Simulation summary

Calculations on a thin film exposing the (10-10) face of CrSb (thickness ~10 Å, P replacing the outermost Sb atoms) with PBEsol yield a work function of 4.5 eV.
With PBE, we obtain for a LaFePtSi<sub>2</sub>(100) slab in No. 119 (thickness t = 6.1 Å) (remark: doubtful) a work function of 3.9 eV.
With PBE, we obtain for a (10-10) film of YAuSn (about 8 Å thick) a work function of 4.5 eV.
With r2SCAN+rVV10, we obtain for a Heusler ZrCo<sub>2</sub>Sn(110) slab in No. 225 (thickness t = 6.6 Å) (remark: doubtful) a work function of 4.1 eV.
Calculations on a Si<sub>2</sub>CGe(110) slab in No. 122 (thickness t = 7.0 Å) with LAK yield a work function of 4.7 eV.
With PBEsol, we obtain for a PtNi<sub>4</sub>(100) slab in No. 12 (thickness t = 10.8 Å) a work function of 4.9 eV.
With PBE, we obtain for a TiMoCS(11-20) slab in No. 187 (thickness t = 6.4 Å) a work function of 4.6 eV.
Calculations on a (111) film of RuGe2 (about 14 Å thick, with Ag for the outermost Ge) with PBEsol yield a work function of 4.1 eV.